Simulation summary

With DD-RSH-CAM, we obtain for a potassium-for-germanium substitution in rhombohedral germanium monotelluride a nearest-neighbor K-Te distance (charge state -1) of 3.19 Å and a magnitude of the K displacement from its lattice site for defect charge -1 of 0.20 Å.